Computed values

- cubic Sc1 Y1 Zn2 [Fm-3m]: vdW-DF3-opt2 ΔHf -0.38 eV/atom
- KRbCdZn2Se4 [Cm]: r2SCAN avg. NN distance at the Cd site (10 neighbors) 3.161 Å